Calculated properties

- SiO₂/Si(110) stack, Si atom (bonded to 3 Si at 2.35 to 2.41 Å; 3.5 Å from the defect's centre; 8.4 Å into the Si from the interface) at a Si vacancy (charge -2; 6.7 Å into the Si from the interface) in a stack: PBEsol ΔSCF on HSE06 geometries (remark: atoms' shifts narrowly missed their lab check; one small model of the interface; the frozen core made Si's shifts 12% too large in test molecules) Si 2p core-level binding-energy shift ΔEB from the average peak position inside the pristine silicon -0.84 eV, initial-state contribution to the Si 2p core-level shift relative to the mean line position inside the defect-free Si -0.68 eV, Si 2p XPS shift, screening part (ref. average peak position inside defect-free silicon) -0.16 eV